First-principles data

- ilmenite-type VMnO3 (P-1, triclinic): r2SCAN+U RMS atomic displacement (Mn, a axis, 298 K) 0.073 Å, Mn rms displacement from equilibrium along b, ⟨u_b²⟩^(1/2), at 298 K 0.079 Å, root mean square atomic displacement (Mn, ∥ c, 298 K) 0.082 Å, RMS atomic displacement (V, a axis, 298 K) 0.063 Å, V rms displacement from equilibrium along b, ⟨u_b²⟩^(1/2), at 298 K 0.062 Å, root mean square atomic displacement (V, ∥ c, 298 K) 0.065 Å
- Zr4SrN6 (Cmcm, orthorhombic): r2SCAN RMS atomic displacement (Sr, a axis, 298 K) 0.064 Å, Sr rms displacement from equilibrium along b, ⟨u_b²⟩^(1/2), at 298 K 0.070 Å, root mean square atomic displacement (Sr, ∥ c, 298 K) 0.076 Å, RMS atomic displacement (Zr, a axis, 298 K) 0.060 Å, Zr rms displacement from equilibrium along b, ⟨u_b²⟩^(1/2), at 298 K 0.058 Å, root mean square atomic displacement (Zr, ∥ c, 298 K) 0.060 Å
- NiAg2F4 (Pbam, orthorhombic): r2SCAN+U RMS atomic displacement (F, a axis, 298 K) 0.118 Å, F rms displacement from equilibrium along b, ⟨u_b²⟩^(1/2), at 298 K 0.130 Å, root mean square atomic displacement (F, ∥ c, 298 K) 0.118 Å
- barylite (Be2BaSi2O7) (Pnma, orthorhombic): r2SCAN RMS atomic displacement (Si, a axis, 298 K) 0.061 Å, Si rms displacement from equilibrium along b, ⟨u_b²⟩^(1/2), at 298 K 0.060 Å, root mean square atomic displacement (Si, ∥ c, 298 K) 0.062 Å, RMS atomic displacement (O, a axis, 298 K) 0.081 Å, O rms displacement from equilibrium along b, ⟨u_b²⟩^(1/2), at 298 K 0.078 Å, root mean square atomic displacement (O, ∥ c, 298 K) 0.080 Å
- Dy3GaS6 (Cmc21): r2SCAN RMS atomic displacement (Dy, a axis, 298 K) 0.084 Å, Dy rms displacement from equilibrium along b, ⟨u_b²⟩^(1/2), at 298 K 0.090 Å, root mean square atomic displacement (Dy, ∥ c, 298 K) 0.084 Å, RMS atomic displacement (Ga, a axis, 298 K) 0.097 Å, Ga rms displacement from equilibrium along b, ⟨u_b²⟩^(1/2), at 298 K 0.090 Å, root mean square atomic displacement (Ga, ∥ c, 298 K) 0.082 Å
- MgP2 (Pna2_1, orthorhombic): r2SCAN RMS atomic displacement (Mg, a axis, 298 K) 0.108 Å, Mg rms displacement from equilibrium along b, ⟨u_b²⟩^(1/2), at 298 K 0.109 Å, root mean square atomic displacement (Mg, ∥ c, 298 K) 0.112 Å, RMS atomic displacement (P, a axis, 298 K) 0.103 Å, P rms displacement from equilibrium along b, ⟨u_b²⟩^(1/2), at 298 K 0.100 Å, root mean square atomic displacement (P, ∥ c, 298 K) 0.102 Å
- Na5Hf2F13 (C2/m): r2SCAN RMS atomic displacement (F, a axis, 298 K) 0.129 Å, F rms displacement from equilibrium along b, ⟨u_b²⟩^(1/2), at 298 K 0.134 Å, root mean square atomic displacement (F, ∥ c, 298 K) 0.125 Å
- BeLa3SbS7 (P6_3, hexagonal): r2SCAN root mean square atomic displacement (La, ∥ c, 298 K) 0.114 Å, root mean square atomic displacement (La, ⊥ c, 298 K) 0.099 Å, root mean square atomic displacement (Be, ∥ c, 298 K) 0.106 Å, root mean square atomic displacement (Be, ⊥ c, 298 K) 0.110 Å, root mean square atomic displacement (Sb, ∥ c, 298 K) 0.103 Å, root mean square atomic displacement (Sb, ⊥ c, 298 K) 0.101 Å
- NiSnP2O8 (P2_1/m, monoclinic): r2SCAN+U RMS atomic displacement (Ni, a axis, 298 K) 0.077 Å, Ni rms displacement from equilibrium along b, ⟨u_b²⟩^(1/2), at 298 K 0.077 Å, root mean square atomic displacement (Ni, ∥ c, 298 K) 0.076 Å, RMS atomic displacement (Sn, a axis, 298 K) 0.065 Å, Sn rms displacement from equilibrium along b, ⟨u_b²⟩^(1/2), at 298 K 0.064 Å, root mean square atomic displacement (Sn, ∥ c, 298 K) 0.067 Å
- Cu2Cr3SnS8 (R-3m): r2SCAN root mean square atomic displacement (Cu, ∥ c, 298 K) 0.093 Å, root mean square atomic displacement (Cu, ⊥ c, 298 K) 0.098 Å, root mean square atomic displacement (Cr, ∥ c, 298 K) 0.076 Å, root mean square atomic displacement (Cr, ⊥ c, 298 K) 0.078 Å, root mean square atomic displacement (Sn, ∥ c, 298 K) 0.074 Å, root mean square atomic displacement (Sn, ⊥ c, 298 K) 0.088 Å
- 6H-perovskite Ir2MgBa3O9: r2SCAN root mean square atomic displacement (O, ∥ c, 298 K) 0.087 Å, root mean square atomic displacement (O, ⊥ c, 298 K) 0.087 Å
- ZnBeSi2P4 (I-4, tetragonal): r2SCAN root mean square atomic displacement (Be, ∥ c, 298 K) 0.089 Å, root mean square atomic displacement (Be, ⊥ c, 298 K) 0.089 Å, root mean square atomic displacement (Zn, ∥ c, 298 K) 0.087 Å, root mean square atomic displacement (Zn, ⊥ c, 298 K) 0.085 Å, root mean square atomic displacement (Si, ∥ c, 298 K) 0.072 Å, root mean square atomic displacement (Si, ⊥ c, 298 K) 0.073 Å